When a C atom (in C8H13Pt; bonded to H and 2 C, and to 2 Mo of the surface) of the adsorbed product of the step Pt(MeCp)Me3 → Pt(MeCp)Me2* + Me* on bare Mo(110) (coverage 0.89 per nm²) is calculated with r2SCAN ΔSCF on r2SCAN+rVV10 geometries (remark: not checked against measurements; the product may have lower forms), the core-level C 1s binding-energy shift (relative to C bonded to H, 2 C and Pt in gaseous Pt(MeCp)Me3, 1.43, 1.43 and 2.33 Å from its heavy neighbours, after adding the adsorbate-free surface's work function) is -1.23 eV, the initial-state part of the C 1s shift (relative to C bonded to H, 2 C and Pt in gaseous Pt(MeCp)Me3, 1.43, 1.43 and 2.33 Å from its heavy neighbours, after adding the adsorbate-free surface's work function) is 1.25 eV and the final-state (screening) part of the C 1s shift (relative to C bonded to H, 2 C and Pt in gaseous Pt(MeCp)Me3, 1.43, 1.43 and 2.33 Å from its heavy neighbours, after adding the adsorbate-free surface's work function) is -2.48 eV.

We ran DFT (r2SCAN) on an In atom (with a share of the trapped electrons; neighbours O at 2.12, 2.15, 2.18 and 2.32 Å; nearest metal Ga at 2.81 Å; 1.89 Å from the defect) at an O vacancy (charge 0; the missing O was bonded to 1 In and 2 Ga; nearest metals Ga at 1.5 Å, In at 1.9 Å, Ga at 2.7 Å, Zn at 3.2 Å and Zn at 3.3 Å) in low-density a-InGaZnO4 model with ρ = 4.75 g·cm⁻³ (remark: not checked against measurements; a learned potential made the glass; with the core hole its sign may differ) and found that its initial-state contribution to the In 1s binding energy shift from the average over In atoms in the defect-free film is 0.23 eV and its initial-state indium 1s core-electron binding energy minus that of the same atom without the defect is -0.02 eV.

We ran PBEsol ΔSCF on r2SCAN+rVV10 geometries on a C atom (bonded to 3 H and C; one of 3 alike) of gaseous (3-aminopropyl)triethoxysilane (APTES) (isolated molecule) and found that its C 1s core-electron binding energy (CEBE) relative to vacuum after calibration to a single measured line is 290.30 eV and its ΔBE(C 1s) vs. gas-phase CH4 (reference C bonded to 4 H) is -0.54 eV.

We ran HSE06 on r2SCAN geometries on an O atom (bonded to 4 In; 3.95 Å from the defect) at interstitial H (charge -1; as a hydroxyl; nearest metals In at 2.4 Å, In at 2.7 Å, In at 2.7 Å, In at 2.7 Å and In at 2.8 Å) in amorphous In-Zn oxide (In:Zn = 5:1) (remark: such values missed their lab check; a learned potential made the glass; it may ionize in a larger cell; metals trap two of the electrons, and in HSE06 such forms are almost never as stable as charge +1) and found that its ¹⁷O NMR quadrupolar coupling parameter C_Q is -1.67 MHz.

When V_OsV_Al in cubic OsAl (No. 221) is calculated with PBEsol + transition-state theory with r2SCAN vibrations (remark: the same calculation in r2SCAN missed its lab check on diffusion in compounds; its lowest form is 2 × Os vacancy plus Os on Al's site; a lower path may exist; an unusually large prefactor, for which the harmonic approximation is untested), the log10 of the defect diffusion coefficient in cm²/s at 300 °C is -25.6.

We ran r2SCAN+rVV10 on Zr on W's site beside O on Se's site in free-standing monolayer 2H-WSe2 (remark: not checked against measurements) and found that its formation energy when neutral (from hcp Zr, O2 gas, bcc W and solid Se) is -3.43 eV.

We ran PBEsol + Boltzmann transport with a constant relaxation time on orthorhombic IrIn2 (No. 70) (r2SCAN structure, axes a < b < c) (remark: the same calculation in r2SCAN missed its lab check on Hall coefficients for a constant mean free path) and found that its ordinary Hall coefficient for B ∥ a and ωcτ ≪ 1 at 295 K (RH < 0 for electrons) is -1.41 ×10⁻¹⁰ m³/C, its ordinary Hall coefficient R0 at 295 K in a weak field parallel to b (negative for electron-like carriers) is 3.10 ×10⁻¹⁰ m³/C, its low-field ordinary RH (295 K, H ∥ c) is 1.28 ×10⁻¹⁰ m³/C and its direction-averaged initial slope dρ_H/dB of the ordinary Hall resistivity at 295 K (negative if electron-like) is 0.993 ×10⁻¹⁰ m³/C.

We ran HSE06 on r2SCAN geometries on the (111) intrinsic stacking fault in cubic Ge (No. 227) (under 3% tensile strain along the plane's normal, counting the work against that constant stress) (remark: not checked against measurements; the cell has little or no gap) and found that its planar fault energy is 56.6 mJ/m².

When one impact of a neutral 25 eV Cl atom on bare monoclinic HfO2(-111) slab (incident along the normal, aimed at a point 0.1 Å from the highest Hf atom, on a line that passes 1.69 Å from O at the top and 0.10 Å from Hf 0.9 Å below the top, slab at 0 K, at the moment of the greatest force on the projectile) is calculated with DFT (r2SCAN) (remark: not checked against measurements; one trajectory, not a mean), the relative potential energy (reference: substrate at rest, projectile far from the surface) is 20.63 eV.

When an O atom (neighbours Ga at 1.79 Å (which has 4 O), Ga at 1.88 Å (3 O), Zn at 2.03 Å (6 O); 2.68 Å from the defect) at an O vacancy (charge 0; the missing O was bonded to 1 In and 2 Ga; nearest metals Ga at 1.2 Å, In at 1.9 Å, Ga at 2.1 Å, Ga at 3.3 Å and Zn at 3.4 Å) in amorphous InGaZnO_x (In/Ga/Zn molar ratio 2/1/2) is calculated with DFT (r2SCAN) (remark: such values missed their lab check; a learned potential made the glass; it may ionize in a larger cell), the ¹⁷O NMR quadrupolar coupling parameter C_Q is 4.65 MHz and the ηQ is 0.72.

When MoH2(ads) on Mo5Si3(110) with Si termination is calculated with rev-vdW-DF2, the net Bader charge of the adsorbate is -0.43 e, the ΔΦ_ads at an area of 1.01 nm² per adsorbate is -0.33 eV and the upper end of the adsorbate's harmonic vibrational spectrum is 1308 cm^-1.

When the gas-phase reaction Ir(C5Me5)(CO)2 → Ir(C5Me5)(CO) + CO is calculated with r2SCAN-D4//PBE0-D3(BJ) (remark: not checked against measurements; a ground state's spin is unsure), the bond dissociation enthalpy, ΔH_298 is 290.0 kJ/mol.

We ran ωB97M-V//ωB97X-D3(BJ) on gaseous CoH(CO)3 (name: tricarbonylhydridocobalt) (remark: not checked against measurements; unsure, as CCSD(T) disagrees; the double hybrid and the other functionals disagree) and found that its vertical IE is 7.49 eV and its adiabatic ionization potential is 7.19 eV.

We ran r2SCAN-D4//PBE0-D3(BJ) on the gas-phase reaction Ir(allyl)(cod) + NH3 → Ir(NH2)(cod) + propene (cod: 1,5-cyclooctadiene) (remark: not checked against measurements; a species has a lower, rearranged form) and found that its reaction enthalpy ΔHr at T = 298 K is 107.8 kJ/mol.

When gaseous iBu (name: isobutyl radical) is calculated with ωB97X-D3(BJ), the Hirshfeld charge of the CH2 group is -0.01 e, the Hirshfeld charge of the CH group is 0.00 e, the Hirshfeld (stockholder) charge of each CH3 group is 0.01 e, the Hirshfeld ρs(CH2 group) is 0.85, the Hirshfeld ρs(CH group) is 0.10 and the integrated spin density per CH3 group (Hirshfeld partitioning) is 0.02.

When one Ne atom on free-standing monolayer h-BN with a six-atom hole (one ring) whose 6 rim atoms each carry one H is calculated with rev-vdW-DF2 on r2SCAN+rVV10 geometries (remark: r2SCAN+rVV10 missed its lab check on the few such cases measured), the adsorption energy at the physisorption minimum (negative for binding) is -0.036 eV.

When a C atom (in C14H17Ru; bonded to 2 H and C, and to 2 Ru of the surface) of the adsorbed product of the step Ru(EtCp)2 → C14H17Ru* + H* (Ru(EtCp)2 dissociates at a C-H bond of an ethyl's CH3) on pristine ruthenium (0001) substrate (coverage 0.99 per nm²) is calculated with r2SCAN+rVV10 (remark: the product may have lower forms), the smallest bonded C–H distance is 1.11 Å, the C-H bond length (max) is 1.16 Å, the internuclear distance of the carbon-carbon bond is 1.54 Å, the length of the shortest bond from carbon to surface ruthenium is 2.16 Å, the longest C–Ru bond length to the surface is 2.36 Å and the z coordinate relative to the highest non-hydrogen atom of the slab without adsorbate is 1.8 Å.

We ran rev-vdW-DF2 on gaseous Ti(C5Me5)(C5H12NO)(Me)2 (C5H12NO has SMILES CN([O-])C(C)(C)C) (from the crystal with space group P21/c, 4 formula units per primitive cell) and found that its molecular dipole moment is 1.79 D, its average length of the Ti–O bonds is 1.908 Å, its average length of the Ti–C bonds is 2.330 Å and its average length of the Ti–N bonds is 2.230 Å.

We ran scalar-relativistic Hartree-Fock on an isolated Ne⁰–Bi⁰ atom pair (lowest electronic state found, relative to the separate atoms) (remark: not checked against measurements) and found that its two-body interaction energy at 0.25 Å separation is 8005.0 eV, its two-body interaction energy at 0.3 Å separation is 5160.5 eV, its two-body interaction energy at 0.35 Å separation is 3495.6 eV, its two-body interaction energy at 0.4 Å separation is 2459.5 eV, its two-body interaction energy at 0.45 Å separation is 1772.2 eV and its two-body interaction energy at 0.5 Å separation is 1297.3 eV.

We ran r2SCAN+rVV10 on the reaction Si-O + HF → Si-F + H-O of one molecule with one Si-O bond in organosilicate glass (SiCOH) with one methyl group to each Si (modelled as Si22C22O33H66) (at one 1.63 Å bond picked for a low product, with the attacked Si bonded to 3 O and 1 C, and the leaving O to 2 Si at an angle of 135° to the bond, at the transition state) (remark: the glass is a bond-switching model) and found that its imaginary-mode wavenumber with the rest of the host held rigid is 193 cm^-1, its distance between the attacked Si and the leaving O is 1.79 Å, its Si–F distance (attacked atom to the molecule's F) is 2.01 Å, its F–H distance (F from the molecule, H the transferred atom) is 1.37 Å and its distance d(O–H) between the leaving and transferred atoms is 1.05 Å.

We ran r2SCAN ΔSCF on r2SCAN+rVV10 geometries on a Si atom (in F3Si; bonded to 3 F, and to O and F of the surface) of reacted SiF4 (split into F3Si (on Al, F and O) and F (on Al)) on a-Al2O3 (7.2 F/nm²) (coverage 0.90 per nm²) (remark: its lab check passed, but had no case like this; one small patch, and a learned potential made the glass; the surface is metastable, as it has a lower form; other products may be lower) and found that its silicon 2p3/2 ionisation energy referred to the adsorbate-free surface's vacuum level after calibration against a single measured line is 110.98 eV.

When an O atom (bonded to 2 Ga and 1 Zn; 3.79 Å from the defect) at interstitial H (charge -1; as a hydroxyl; nearest metals Ga at 2.4 Å, Zn at 2.4 Å, Ga at 2.7 Å, Ga at 2.8 Å and Ga at 2.8 Å) in a-Ga-Zn-O (cation ratio Ga:Zn = 1:1) is calculated with LAK on r2SCAN geometries (remark: such values missed their lab check; a learned potential made the glass; metals trap two of the electrons, and in HSE06 such forms are almost never as stable as charge +1; includes a lasting rearrangement of the glass), the ¹⁷O NMR quadrupolar coupling parameter C_Q is 5.04 MHz.

When an isolated pair of neutral Mn and Zr atoms (lowest electronic state found, relative to the separate atoms) is calculated with scalar-relativistic Hartree-Fock (remark: not checked against measurements), the two-body interaction energy at 1.2 Å separation is 42.53 eV, the two-body interaction energy at 1.3 Å separation is 28.60 eV, the two-body interaction energy at 1.4 Å separation is 19.89 eV, the two-body interaction energy at 1.5 Å separation is 14.04 eV, the two-body interaction energy at 1.6 Å separation is 10.23 eV and the two-body interaction energy at 1.8 Å separation is 5.761 eV.

When [Co(C2H3O2)(OH)(H2O)4] (solvent: water) (octahedral, quartet, ligand bound by 1 carboxyl O; ligand, in any protonation state: acetate) is calculated with B3LYP-D4/C-PCM with 12 explicit outer waters, the dav(Co–O_carboxyl) is 2.124 Å, the average Co–OH bond length is 2.043 Å, the mean Co–O(aqua) distance is 2.179 Å, the number of H-bonds donated to outer-shell waters is 7 and the H-bond count with outer waters (solute as acceptor) is 6.